Calculated properties

* amorphous phase of In-Ga-Zn-O with 2:1:3 cation stoichiometry, O atom (neighbours Zn at 1.86 Å (which has 3 O), In at 2.15 Å (6 O), In at 2.17 Å (6 O), In at 2.31 Å (5 O); 2.54 Å from the defect) at an O vacancy (charge 0; the missing O was bonded to 2 In, 1 Ga and 1 Zn; nearest metals Ga at 1.7 Å, In at 2.1 Å, In at 2.4 Å, Zn at 2.7 Å and Zn at 2.9 Å): r2SCAN with half a core hole (remark: such values missed their lab check; a learned potential made the glass; it may ionize in a larger cell) change in oxygen K-edge X-ray absorption onset energy from that of the same atom without the defect -0.23 eV, defect-induced shift of the same atom's O K-edge absorption centroid -0.32 eV